[HSE06 on r²SCAN geometries] amorphous multicomponent oxide with In, Ga and Zn cations in a mole ratio of 1:3:2, O atom (bonded to 3 Ga and 1 Zn; 3.07 Å from the defect) at an O vacancy holding one H (charge +1; as H on metal; the missing O was bonded to 1 Ga and 3 Zn; nearest metals Zn at 1.9 Å, Zn at 1.9 Å, Ga at 2.4 Å, Zn at 3.0 Å and Ga at 3.4 Å) (remark: such values missed their lab check; a learned potential made the glass): ¹⁷O quadrupole coupling constant (C_Q) = 2.44 MHz
[r²SCAN] non-crystalline In2O3, O atom (bonded to 4 In; 3.96 Å from the defect) at interstitial H (charge -1; as a hydroxyl; nearest metals In at 2.6 Å, In at 2.7 Å, In at 2.8 Å, In at 2.8 Å and In at 2.9 Å) (remark: such values missed their lab check; a learned potential made the glass; metals trap two of the electrons, and in HSE06 such forms are almost never as stable as charge +1; includes a lasting rearrangement of the glass; the sign means little, as η is near 1): ¹⁷O quadrupole coupling constant (C_Q) = 1.60 MHz, electric field gradient asymmetry parameter = 0.93
[LAK on r²SCAN geometries] amorphous gallium-zinc oxide (5:1 Ga:Zn), O atom (bonded to 2 Ga and 1 Zn; 3.17 Å from the defect) at interstitial H (charge -1; as a hydroxyl; nearest metals Zn at 2.3 Å, Ga at 2.3 Å, Ga at 2.4 Å, Ga at 2.7 Å and Ga at 3.0 Å) (remark: such values missed their lab check; a learned potential made the glass; metals trap two of the electrons; includes a lasting rearrangement of the glass): ¹⁷O quadrupole coupling constant (C_Q) = 2.54 MHz
[HSE06 on r²SCAN geometries] amorphous multicomponent oxide with In, Ga and Zn cations in a mole ratio of 10:1:1, O atom (bonded to 3 In; to 4 In without the defect; 3.69 Å from the defect) at an O vacancy (charge +2; the missing O was bonded to 3 In and 1 Zn; nearest metals In at 2.0 Å, Zn at 2.2 Å, In at 2.2 Å, In at 2.9 Å and Zn at 3.1 Å) (remark: such values missed their lab check; a learned potential made the glass; includes a lasting rearrangement of the glass): ¹⁷O quadrupole coupling constant (C_Q) = 4.27 MHz
[r²SCAN] amorphous indium-gallium oxide (2:1 In:Ga), O atom (bonded to 2 In and 1 Ga; 2.72 Å from the defect) at an O vacancy holding one H (charge +1; as H on metal; the missing O was bonded to 2 In and 2 Ga; nearest metals In at 1.9 Å, Ga at 2.0 Å, In at 2.1 Å, Ga at 2.9 Å and Ga at 3.6 Å) (remark: such values missed their lab check; a learned potential made the glass; includes a lasting rearrangement of the glass): ¹⁷O quadrupole coupling constant (C_Q) = 4.89 MHz, electric field gradient asymmetry parameter = 0.05
[HSE06 on r²SCAN geometries] amorphous gallium-zinc oxide (2:1 Ga:Zn), O atom (bonded to 2 Ga and 1 Zn; 2.75 Å from the defect) at an O vacancy holding two H (charge 0; as two H on metals; the missing O was bonded to 2 Ga and 1 Zn; nearest metals Ga at 1.7 Å, Ga at 1.9 Å, Zn at 2.0 Å, Zn at 3.0 Å and Ga at 3.1 Å) (remark: such values missed their lab check; a learned potential made the glass): ¹⁷O quadrupole coupling constant (C_Q) = 5.44 MHz
[r²SCAN] amorphous indium-zinc oxide (2:1 In:Zn), O atom (neighbours In at 2.06 Å (which has 5 O), In at 2.17 Å (6 O), In at 2.20 Å (5 O), In at 2.27 Å (5 O); 2.39 Å from the defect) at an O vacancy holding one H (charge +1; as H on metal; the missing O was bonded to 4 In; nearest metals In at 1.9 Å, In at 2.1 Å, In at 2.4 Å, In at 2.6 Å and In at 3.3 Å) (remark: such values missed their lab check; a learned potential made the glass): ¹⁷O quadrupole coupling constant (C_Q) = 2.14 MHz, electric field gradient asymmetry parameter = 0.15
[HSE06 on r²SCAN geometries] amorphous indium-gallium oxide (1:5 In:Ga), O atom (bonded to 1 In and 2 Ga; to 1 In and 3 Ga without the defect; 2.90 Å from the defect) at an O vacancy holding one H (charge -1; as H on metal; the missing O was bonded to 3 Ga; nearest metals Ga at 2.0 Å, Ga at 2.2 Å, Ga at 2.2 Å, Ga at 3.4 Å and In at 3.5 Å) (remark: such values missed their lab check; a learned potential made the glass; it may ionize in a larger cell; metals trap two of the electrons, and in HSE06 such forms are almost never as stable as charge +1): ¹⁷O quadrupole coupling constant (C_Q) = 3.72 MHz
[LAK on r²SCAN geometries] amorphous multicomponent oxide with In, Ga and Zn cations in a mole ratio of 1:1:4, O atom (bonded to 1 In, 2 Ga and 1 Zn at 1.89 to 2.31 Å), pristine structure from quench run 5 (remark: such values missed their lab check; a learned potential made the glass; the sign means little, as η is near 1): ¹⁷O quadrupole coupling constant (C_Q) = 1.49 MHz
[LAK on r²SCAN geometries] amorphous multicomponent oxide with In, Ga and Zn cations in a mole ratio of 1:3:6, O atom (bonded to 2 Ga and 1 Zn; 2.90 Å from the defect) at an O vacancy holding one H (charge -1; as H on metal; the missing O was bonded to 2 Ga and 2 Zn; nearest metals Zn at 1.8 Å, Zn at 2.2 Å, Ga at 2.7 Å, Ga at 3.1 Å and Ga at 3.4 Å) (remark: such values missed their lab check; a learned potential made the glass; it may ionize in a larger cell; metals trap two of the electrons, and in HSE06 such forms are almost never as stable as charge +1): ¹⁷O quadrupole coupling constant (C_Q) = 4.76 MHz
[LAK on r²SCAN geometries] amorphous Ga-Zn oxide (Ga:Zn = 1:1), O atom (bonded to 2 Ga and 1 Zn; 2.90 Å from the defect) at an O vacancy holding one H (charge +1; as H on metal; the missing O was bonded to 3 Ga; nearest metals Ga at 1.9 Å, Ga at 2.4 Å, Ga at 2.8 Å, Zn at 2.9 Å and Zn at 3.4 Å) (remark: such values missed their lab check; a learned potential made the glass): ¹⁷O quadrupole coupling constant (C_Q) = 4.38 MHz
[LAK on r²SCAN geometries] amorphous In-Ga oxide (In:Ga = 1:2), O atom (bonded to 1 In and 2 Ga; 3.53 Å from the defect) at an O vacancy holding one H (charge +1; as H on metal; the missing O was bonded to 1 In and 2 Ga; nearest metals Ga at 1.9 Å, In at 2.2 Å, Ga at 2.3 Å, Ga at 3.1 Å and Ga at 3.7 Å) (remark: such values missed their lab check; a learned potential made the glass): ¹⁷O quadrupole coupling constant (C_Q) = 5.32 MHz
[HSE06 on r²SCAN geometries] non-crystalline InGaZnO4, O atom (bonded to 4 Zn; 2.86 Å from the defect) at an O vacancy with one H 4.0 Å away (charge -1; as H on metal; the missing O was bonded to 1 In, 1 Ga and 1 Zn; the metals nearest to the vacant site are Ga at 1.4 Å, In at 1.7 Å, Zn at 2.2 Å, Zn at 3.3 Å and In at 3.5 Å) (remark: such values missed their lab check; a learned potential made the glass; metals trap two of the electrons, and in HSE06 such forms are almost never as stable as charge +1): ¹⁷O quadrupole coupling constant (C_Q) = 2.43 MHz
[LAK on r²SCAN geometries] amorphous multicomponent oxide with In, Ga and Zn cations in a mole ratio of 2:3:1, O atom (bonded to 1 In and 2 Ga; 3.36 Å from the defect) at interstitial H (charge -1; as H on metal; nearest metals In at 1.7 Å, In at 3.0 Å, Ga at 3.1 Å, Ga at 3.3 Å and Ga at 3.6 Å) (remark: such values missed their lab check; a learned potential made the glass; usually not the lowest form at this charge): ¹⁷O quadrupole coupling constant (C_Q) = 4.09 MHz
[HSE06 on r²SCAN geometries] amorphous gallium-zinc oxide (1:2 Ga:Zn), O atom (bonded to 1 Ga and 2 Zn; 3.82 Å from the defect) at an O vacancy (charge +2; the missing O was bonded to 1 Ga and 3 Zn; nearest metals Ga at 2.1 Å, Zn at 2.4 Å, Zn at 2.4 Å, Zn at 2.6 Å and Zn at 3.3 Å) (remark: such values missed their lab check; a learned potential made the glass; includes a lasting rearrangement of the glass; the sign means little, as η is near 1): ¹⁷O quadrupole coupling constant (C_Q) = -4.34 MHz
[HSE06 on r²SCAN geometries] amorphous multicomponent oxide with In, Ga and Zn cations in a mole ratio of 3:1:1, O atom (bonded to 4 In; 2.64 Å from the defect) at interstitial H (charge -1; as H on metal; nearest metals In at 1.7 Å, Ga at 2.4 Å, Ga at 2.9 Å, In at 2.9 Å and In at 3.2 Å) (remark: such values missed their lab check; a learned potential made the glass; usually not the lowest form at this charge): ¹⁷O quadrupole coupling constant (C_Q) = -3.00 MHz